Computed values

At the DFT-LDA level, Co5Cu2Ni (P2/m, No. 10) shows a net magnetization of 1.01 Bohr magnetons per atom.